Formula; Space group; Case; Theory; Remark; Result
P2Te3; #166; -; r²SCAN+D4; -; "ρ_calc 5.66 g/cc; decomposition energy (negative if stable) 195 meV/atom"
Mn-Fe compound MnFe3; #123; (001) facet; DFT (r2SCAN); -; E_surf 1.83 J m⁻²
TbBiCl6; Amm2; -; r²SCAN+rVV10; -; K0 31 GPa
Zr-Nb-Ag compound ZrNbAg; #129; (001) facet; DFT (r2SCAN); -; Ead of F using r²SCAN -1.522 eV
titanium nickel silicide Ti4Ni4Si7; #139; (501) facet, no spin; DFT (r2SCAN); -; E_surf 2.02 J m⁻²
SrAu2P4; Fddd; (001) surface; DFT (r2SCAN); may be polar; E_surf 0.74 J m⁻²
Ca2SnO4; P4122; (210) surface; DFT (r2SCAN); -; non-dissociative H2 adsorption energy with the r2SCAN functional -0.14 eV
Ba2GeO4; Pnma; -; hybrid DFT (HSE06); -; theoretical bandgap 5.93 eV
V2O2(OH)3; #8; -; r²SCAN+D4; -; K0 96 GPa
weberite-type calcium pyroantimonate; -; -; DFT (r2SCAN); -; "ρ_calc 5.17 g/cc; decomposition energy (negative if stable) -81 meV/atom; cohesive energy (E_coh) 5.01 eV atom⁻¹"
iridium disulfide (IrS2); #62; -; DFT (r2SCAN); -; K0 138 GPa
IrSbS; #29; -; hybrid DFT (HSE06); -; theoretical bandgap 1.76 eV
RbCrSe2; R3m; -; r²SCAN+rVV10; -; K0 51 GPa
Cu3TaTeSe2S; Cm; (110) surface; r²SCAN+rVV10; -; "semi-local DFT electron affinity (EA) 3.01 eV; ionization potential (semilocal DFT) 4.54 eV"
Ta-Ru-Pt compound Ta3Ru3Pt2; #47; (111) facet; DFT (r2SCAN); -; WF 4.43 eV
double perovskite Ba2CaTeO6; -; neutral O monovacancy; DFT (r2SCAN); -; net magnetic moment of the vacancy supercell relative to the pristine supercell 0.00 Bohr magnetons
KAlTe2; I4/mcm; -; hybrid DFT (HSE06); -; "theoretical smallest direct band-gap energy Eg,dir 2.59 eV; theoretical band gap with SOC 2.33 eV; ρ_calc 4.06 g/cc; decomposition energy (negative if stable) 11 meV/atom"
ordered Mg0.5Hg0.5SiAs2; #82; Ag interstitial; the study of a defect (r²SCAN, against HSE06's band edges); -; "energy of formation of the defect with the Fermi energy at the gap centre, in the growth limit that favours it 1.47 eV; energy to form the interstitial from its elemental reservoir at a mid-gap Fermi level 1.47 eV"
Fe7(BP4O16)(PO4)4; #1; (102) facet; r²SCAN+U; may be polar; E_surf 0.68 J m⁻²
lanthanum aluminum oxide La4Al2O9; #14; (11-1) facet; DFT (r2SCAN); -; E_surf 1.10 J m⁻²
bismuth indium sulfide Bi3InS6; #11; -; G0W0 with spin-orbit coupling; -; theoretical bandgap 1.50 eV
magnesium zirconate (MgZrO3); #148; -; r²SCAN+rVV10; -; volume per atom 11.5 Å³/atom
lithium silver niobium oxide Li3AgNb8O22; #1; -; r²SCANh; -; volume per atom 12.1 Å³/atom
Y4Pt2GeAs; #6; H interstitial; DFT (r2SCAN); -; "interstitial hydrogen binding energy 0.44 eV; change in cell volume induced by one extra hydrogen atom -0.1 Å³; net spin moment change of the simulation cell after inserting one hydrogen atom 0.00 Bohr magnetons"